First-principles data

At the DFT (PBEsol) level, the Zn_Cu defect in YCu₂Er (space group Fm3̄m) (site fraction 1/16) (remark: doubtful) shows a substitution energy E_sub of -0.30 eV. According to PW91, the S_As defect (site 3 of 4) in Al₆PAs₄Sb (space group P3m1) (site fraction 1/16) (remark: doubtful: it includes the strain energy of another functional's geometry) has a substitution energy E_sub of 0.17 eV. At the SCAN level, the S_P defect in zinc-blende boron phosphide (site fraction 1/27) (remark: doubtful: it includes the strain energy of another functional's geometry) shows a substitution energy E_sub of 1.79 eV. At the r2SCAN+rVV10 level, the Mo_Cr defect in C15 NbCr₂ (space group Fd3̄m) (site fraction 1/16) shows a substitution energy E_sub of 0.11 eV. According to DFT (PBEsol), the Pb_In defect in InAl₂P₃ (space group P3m1) (-2.4% (0001) biaxial strain ({111} of the parent cubic lattice), 1 out of 4 replaced) has a substitution energy E_sub of 1.63 eV. According to PBE+D3(BJ), the Al_Si defect (site 1 of 2) in GeSi₅N₈ (space group I4̄) (site fraction 1/10) (remark: doubtful: it includes the strain energy of another functional's geometry) has a substitution energy E_sub of 1.03 eV. According to DFT-LDA, the Mo_Nb defect in YNbO₄ (yttrium niobate) (space group P2/c) (site fraction 1/4) (remark: doubtful: it includes the strain energy of another functional's geometry) has a substitution energy E_sub of 2.68 eV. According to TPSS, the Se_Bi defect in half-Heusler YNiBi (space group F4̄3m) (site fraction 1/8) (remark: doubtful: it includes the strain energy of another functional's geometry) has a substitution energy E_sub of -0.16 eV. According to PET-OMAD-S (machine-learned potential), the Pt_Au defect in Mg₅Au (space group R32) (site fraction 1/4) has a substitution energy E_sub of -0.45 eV. At the MACE-MPA-0 (machine-learned potential) level, the Bi_Si defect (site 2 of 4) in Zr₄RuPt₃Si₄ (space group Pm) (site fraction 1/8) shows a substitution energy E_sub of 2.63 eV. At the DFT-LDA level, the I_Se defect in ZrTiS₃Se (space group P3m1) (site fraction 1/4) (remark: doubtful: it includes the strain energy of another functional's geometry) shows a substitution energy E_sub of -0.40 eV. At the DFT-LDA level, the Se_N defect (site 3 of 6) in GaAlN₂ (space group P3m1) (site fraction 1/24) (remark: doubtful: it includes the strain energy of another functional's geometry) shows a substitution energy E_sub of 5.43 eV. According to PET-MAD-S 1.6 (machine-learned potential), the Al_Sn defect (next to 4 Sn) in Sn₂Si (space group Imma) (site fraction 1/20) has a substitution energy E_sub of 0.12 eV. At the r2SCAN+rVV10 level, the Sb_Mo defect (site 1 of 3) in Mo₂SSe₃ (space group P6̄m2) (site fraction 1/12) (remark: doubtful: it includes the strain energy of another functional's geometry) shows a substitution energy E_sub of 4.71 eV. According to MACE-MPA-0 (machine-learned potential), the Al_Zn defect in ZnCd₃O₄ (space group P4̄3m) (site fraction 1/4) has a substitution energy E_sub of -4.13 eV. At the PET-OMat-S (machine-learned potential) level, Sb substituting for Se in Pb2SeTe (space group P-1) (1 in 8) shows a substitution energy E_sub of 1.58 eV. According to optB86b-vdW, Ga substituting for Li (next to 4 Li, 1 Na and 3 Sc) in NaLi6Sc (space group R-3m) (1 in 24) (remark: doubtful: it includes the strain energy of another functional's geometry) has a substitution energy E_sub of -1.59 eV. At the PET-MAD-S 1.6 (machine-learned potential) level, Ga substituting for Ge in WGeSi (space group I4mm) (1 in 9) shows a substitution energy E_sub of -0.31 eV. At the DFT (PBEsol) level, Ti-site vanadium in rhombohedral BTO (site fraction 1/7) shows a substitution energy E_sub of 2.48 eV. At the DFT-LDA level, the In_Si defect in ZrBeSi (space group P6₃/mmc) (site fraction 1/8) (remark: doubtful: it includes the strain energy of another functional's geometry) shows a substitution energy E_sub of 2.18 eV. At the WC level, Sb substituting for Sn in cubic BaSnO3 (space group Pm-3m) (1 in 8) (remark: doubtful: it includes the strain energy of another functional's geometry) shows a substitution energy E_sub of 0.92 eV. At the PET-OMat-S+D3(BJ) (machine-learned potential) level, the Nb_Mo defect in molybdenite (molybdenum disulphide) (space group P6₃/mmc) ((0001)-oriented, in-plane biaxial strain of +1.5%, 1 of 8 sites doped) shows a substitution energy E_sub of -0.54 eV. At the rev-vdW-DF2 level, the As_Se defect in trigonal selenium (space group P3₁21) (site fraction 1/27) (remark: doubtful: it includes the strain energy of another functional's geometry) shows a substitution energy E_sub of 0.23 eV. According to PET-OMat-S (machine-learned potential), Al substituting for In in Pt5InP (space group P4/mmm) (1 in 4) has a substitution energy E_sub of -1.10 eV. According to rev-vdW-DF2, the Cd_In defect (6-fold site) in In₂GaSeS₃ (space group P3m1) (site fraction 1/8) has a substitution energy E_sub of -0.72 eV. At the r2SCAN meta-GGA level, the La_Zr defect in ZrSiC₂ (space group P6₃mc) (site fraction 1/8) shows a substitution energy E_sub of 3.00 eV. According to DFT-LDA, the Se_N defect in alpha-lithium nitride ((0001)-oriented, in-plane biaxial strain of +1%, 1 of 8 sites doped) (remark: doubtful: it includes the strain energy of another functional's geometry) has a substitution energy E_sub of 0.39 eV. At the rev-vdW-DF2 level, the P_Se defect in TiMoSeTe₃ (space group P3m1) (site fraction 1/4) shows a substitution energy E_sub of 0.97 eV. According to PET-MAD-S 1.6+D3(BJ) (machine-learned potential), the P_Se defect in HfSe₂ (hafnium diselenide) (space group P3̄m1) ((0001)-oriented, in-plane biaxial strain of -3%, 1 of 18 sites doped) has a substitution energy E_sub of 1.84 eV. At the PBE+D3(BJ) level, the Te_S defect in In₂SeS (space group R3m) (site fraction 1/7) shows a substitution energy E_sub of 0.68 eV. At the DFT (PBEsol) level, the Si_Ga defect (site 1 of 2) in Ga₂InP₃ (space group P3m1) (site fraction 1/8) shows a substitution energy E_sub of 1.18 eV. According to r2SCAN meta-GGA, the Ge_As defect in SrPd₂As₂ (space group I4/mmm) (site fraction 1/10) has a substitution energy E_sub of 0.15 eV.